* aqueous cleavage of the Ge-Ge bond of Ge(GeH3)(OH)2-GeH3 (a cluster model of germanium) by two HF, 3 extra explicit H2O, [preassociated etchant] = 1 M, associative mechanism: PBE0-D3(BJ)/SMD//B3LYP-D4 (remark: this method missed its lab check) Gibbs free energy of association of the separated reactants into the reactant complex at 25 °C 11.9 kJ/mol
* fluorinated wurtzite ZnO(10-10), with 11.9 F per nm², Xe atom (in FXe; bonded to F, and to O of the surface) of reacted XeF2 (split into FXe (on O) and F (on Zn)), coverage 0.75 per nm²: r2SCAN on r2SCAN+rVV10 geometries (remark: the surface is metastable, as it has a lower form; other products may be lower) Xe Bader charge (ground state) 1.11 e
* elementary step HCOOH* ⟶ COOH* + H* on an Ir(211) surface precovered with hexafluoroacetylacetonate at 1.6 nm⁻², 1.82 nm² cell, hfac: hexafluoroacetylacetonate: RPBE//rev-vdW-DF2 (remark: the barrier may be too high, as the path starts above the reactants' lowest state; the path may rise further; only an estimate, as no saddle converged) reaction barrier measured from the adsorbed reactant 0.68 eV, reverse barrier height, E_b,rev, from products at infinite separation on the surface 1.48 eV
* 2H-MoS₂:I (P63/mmc, [I] = 3.7×10²⁰ cm⁻³, 1% of S sites), non-SOC calculation, bulk layered phase, ordered array of charge-neutral dopants, undoped lattice constants from r2SCAN+rVV10: LAK on r2SCAN+rVV10 geometries (remark: not checked against measurements; its carriers are neither clearly free nor bound) computed mean in-gap impurity-band position ⟨E_IB⟩ − E_VBM (majority spin) 0.96 eV, computed onset of the in-gap majority-spin impurity band (VBM set to zero) 0.89 eV, computed majority-spin in-gap impurity band maximum above the valence band edge 1.01 eV, occupancy of the majority-spin in-gap impurity band 50 %, I site-projected character of the majority-spin impurity band (IB) within the bandgap 9 %, combined contribution of the sites adjacent to the I dopant to the spin-majority defect band in the gap 51 %
* reaction Rh(CH2CHCHCH2)(Cp)* → Rh(cyclo[CCHCHCHCH])(CH2CHCHCH2)* + H* on Rh(211) precovered with 7.9 NH per nm², cell cross-section 1.78 nm^2: RPBE//rev-vdW-DF2 apparent activation barrier, referenced to the gas-phase reactant 2.81 eV
* rutile tin dioxide, Tc_Sn, charge +2, spin 1/2, about D2h symmetry, nucleus: O with 1 Tc at 1.93 Å and 2 Sn at 2.14 to 2.17 Å, 1.93 Å from the atom with the most spin, mean of 4 alike: PBEsol on HSE06 geometries ¹⁷O Fermi contact term -1.42 MHz, uniaxial hyperfine constant b of the oxygen-17 nucleus (A∥ = a + 2b) -5.85 MHz, ¹⁷O quadrupolar coupling constant C_Q 2.93 MHz, Voronoi atomic spin population ρ 0.036 electrons
* sphalerite-type cadmium telluride, V_Te-Hᵢ, lowest formation energy configuration for each q: DD-r2SCAN (remark: not checked against measurements) minimum principal component of the elastic dipole tensor, charge state -1, Fermi level at the valence band maximum (positive for expansion) -12.8 eV, median eigenvalue of P_ij for q = -1 and E_F = E_v (positive = lattice expansion) -12.4 eV, elastic dipole tensor, max. principal value (q = -1, E_F at VBM, > 0 for expansion) -6.7 eV
* commensurately strained Al₀.₂₅Ga₀.₇₅N on (0001) GaN, Ga atom (bonded to 1 H at 1.68 Å and 3 N at 1.91 to 1.93 Å; bonded to the added H; 0.9 Å into the GaN from the interface at the Ga face (0001) of GaN) at an N vacancy with added H (charge 0; 0.9 Å into the GaN from the interface at the Ga face (0001) of GaN) in a stack: PBEsol ΔSCF on HSE06 geometries (remark: atoms' shifts narrowly missed their lab check; one small model of the interface; the alloy is an ordered stand-in) shift in the gallium 2p core-electron binding energy from its mean inside the pristine GaN 0.33 eV, initial-state part of ΔE_B(Ga 2p) w.r.t. the mean E_B of interior sites in GaN with the defect absent 0.55 eV, total Ga 2p BE shift minus its initial-state part (ref. mean line inside defect-free GaN) -0.22 eV